{"formula": "SbScSeTe2", "sg": "R3m, No. 160", "xc": "PET-OMat-S (machine-learned potential)", "remark": "doubtful: it includes the strain energy of another functional's geometry", "formation energy [eV per atom]": -0.7}